Calculated properties

TiTaMnPt (F-43m) was studied in HSE06, where its lowest optical-branch frequency at the BZ center (negative for an imaginary mode) equals 121.4 cm⁻¹. Ga4N3P (Cm) (on the lattice of Al4N3P) was studied in PBEsol+D3(BJ), where its calculated Eg equals 0.0 eV. Within HSEsol, HgBaNaSb (F-43m) (on the lattice of NaCaHgSb) is found to have a calculated Eg of 0.9 eV. KRb2BiF6 (R3) was studied in r2SCAN (remark: doubtful: the cell and its end members may not have kept one structure), where its enthalpy of mixing ΔH_mix from the R3 end members Rb3BiF6 and K3BiF6 equals 3.157 meV/atom. SnC2N4 (Pn-3m) was studied in DD-r²SCANH, where its calculated Eg (direct) equals 7.766 eV. Co2Ru3Ta (P-6m2) was studied in r2SCAN, where its ρ equals 12.30 g/cm^3, its average nearest-neighbor distance equals 2.576 Å, its unit-cell edge length a equals 2.716 Å, its unit-cell parameter c equals 12.73 Å and its mean distance d_avg of the 12 nearest atoms from the Ta site equals 2.764 Å. Within r2SCAN, Al2GaHf (P4/mmm) is found to have an average volume per atom of 17 A^3/atom. Within r2SCAN, Cu8Co (I4/mmm) (on the lattice of Cu8Al) is found to have a lowest optical-branch frequency at the BZ center (negative for an imaginary mode) of 137.3 cm⁻¹. Within r2SCAN, InHg2CuTe4 (Cm) (+2.4% biaxial strain in the (010) plane) is found to have a lowest optical-branch frequency at the BZ center (negative for an imaginary mode) of 21.18 cm⁻¹. ordered Al0.75In0.25Te (I-42m) was studied in MS0 (remark: doubtful: the cell and its end members may not have kept one structure), where its enthalpy of mixing ΔH_mix from the I4/mcm end members InTe and AlTe equals 97.24 meV/atom. Within AM05, Mo (Im-3m) (+3% uniaxial strain along [001], other dimensions held) is found to have a ρλ figure of merit for basal-plane transport of 6.112 10⁻¹⁶ Ω m², a c-axis resistivity scaling figure of merit (ρ0λ) of 6.125 10⁻¹⁶ Ω m², an E_strained − E_unstrained of 20.85 meV/atom and a uniaxial stress (tension positive) of 13.89 GPa. ScFrSe2 (P6_3/mmc) was studied in PET-MAD-S 1.6 (machine-learned potential), where its formation energy per atom equals -1.8 eV atom⁻¹.